Calculated properties

With LAK on r2SCAN geometries, we obtain for a Ga atom (bonded to 4 O; 2.92 Å from the defect) at an O vacancy holding one H (charge -1; as H on metal; the missing O was bonded to 1 Ga and 2 Zn; nearest metals Ga at 1.8 Å, Zn at 1.9 Å, Zn at 2.5 Å, Ga at 2.9 Å and Zn at 3.4 Å) in amorphous In-Ga-Zn-O (In:Ga:Zn = 1:3:6) (remark: such values missed their lab check; a learned potential made the glass; it may ionize in a larger cell; metals trap two of the electrons, and in HSE06 such forms are almost never as stable as charge +1) a quadrupole coupling C_Q of ⁷¹Ga of 10.5 MHz.
Calculations on a Ga atom (bonded to 4 O; 3.34 Å from the defect) at interstitial H (charge +1; as a hydroxyl; nearest metals Ga at 2.5 Å, Ga at 2.6 Å, Ga at 2.6 Å, Zn at 2.7 Å and In at 2.8 Å) in amorphous In-Ga-Zn oxide (In:Ga:Zn = 2:3:1) with HSE06 on r2SCAN geometries (remark: such values missed their lab check; a learned potential made the glass; the sign means little, as η is near 1) yield a quadrupole coupling C_Q of ⁷¹Ga of -14.9 MHz.
Calculations on a Ga atom (bonded to 4 O; 3.13 Å from the defect) at an O vacancy holding two H (charge 0; as two H on metals; the missing O was bonded to 2 Ga and 1 Zn; nearest metals Ga at 1.7 Å, Ga at 2.0 Å, Zn at 2.4 Å, Zn at 3.0 Å and Zn at 3.3 Å) in a-GaZnO (Ga:Zn = 1:1) with HSE06 on r2SCAN geometries (remark: such values missed their lab check; a learned potential made the glass) yield a quadrupole coupling C_Q of ⁷¹Ga of -11.8 MHz.
With HSE06 on r2SCAN geometries, we obtain for a Ga atom (bonded to 4 O; 3.95 Å from the defect) at an O vacancy (charge 0; the missing O was bonded to 1 In and 3 Zn; nearest metals In at 1.4 Å, Zn at 1.9 Å, Zn at 2.0 Å, Zn at 2.2 Å and Zn at 3.2 Å) in amorphous In-Ga-Zn-O (In:Ga:Zn = 2:1:3) (remark: such values missed their lab check; a learned potential made the glass) a quadrupole coupling C_Q of ⁷¹Ga of 13.4 MHz.
With LAK on r2SCAN geometries, we obtain for a Ga atom (neighbours O at 1.81, 1.87, 1.93, 2.03 and 2.05 Å; nearest metal Ga at 2.88 Å; 2.51 Å from the defect) at interstitial H (charge +1; as a hydroxyl; nearest metals Ga at 2.5 Å, Ga at 2.5 Å, Ga at 2.8 Å, Ga at 2.8 Å and In at 3.0 Å) in amorphous In-Ga-Zn-O (In:Ga:Zn = 1:4:1) (remark: such values missed their lab check; a learned potential made the glass) a quadrupole coupling C_Q of ⁷¹Ga of -22.1 MHz and a field-gradient asymmetry η of 0.02.
Calculations on a Ga atom (bonded to 4 O at 1.84 to 1.87 Å) in amorphous In-Ga-Zn-O (In:Ga:Zn = 1:1:4) (melt-quench model no. 5, without defects) with r2SCAN (remark: such values missed their lab check; a learned potential made the glass; the sign means little, as η is near 1) yield a quadrupole coupling C_Q of ⁷¹Ga of 4.5 MHz and a field-gradient asymmetry η of 0.94.
Calculations on a Ga atom (bonded to 4 O; 3.85 Å from the defect) at an O vacancy with two H 2.2 and 4.7 Å away (charge +2; as one H on metal and a hydroxyl; the missing O was bonded to 2 In, 1 Ga and 1 Zn; the metals nearest to the vacant site are Zn at 2.0 Å, Ga at 2.1 Å, In at 2.5 Å, In at 2.9 Å and Ga at 3.2 Å) in amorphous In-Ga-Zn-O (In:Ga:Zn = 1:2:1) with HSE06 on r2SCAN geometries (remark: such values missed their lab check; a learned potential made the glass; the sign means little, as η is near 1) yield a quadrupole coupling C_Q of ⁷¹Ga of 18.4 MHz.
Calculations on a Ga atom (bonded to 4 O; 2.43 Å from the defect) at an O vacancy holding two H (charge +2; as one H on metal and a hydroxyl; the missing O was bonded to 3 Ga; nearest metals Ga at 2.0 Å, Ga at 2.1 Å, Ga at 2.3 Å, Ga at 2.8 Å and Ga at 3.1 Å) in a-InGaO (In:Ga = 1:2) with HSE06 on r2SCAN geometries (remark: such values missed their lab check; a learned potential made the glass) yield a quadrupole coupling C_Q of ⁷¹Ga of -23.5 MHz.